Formula	Case	Theory	Remark	Shortest bond length Ti-Si [Å]	Longest bond length Ti-Si [Å]	Bond length Ti-Cl (to the adsorbate) [Å]
bare (001) surface of C54-TiSi2	surface Ti atom (bonded to 8 Si, and to Cl of the adsorbate; level with the adsorbate-free surface's top heavy atom) beside intact adsorbed HCl, adsorption density 0.64 nm⁻²	r²SCAN+rVV10	the thin slab distorts; the surface is metastable, as it has a lower form; at best metastable, as a reacted form is lower	2.55	2.89	2.65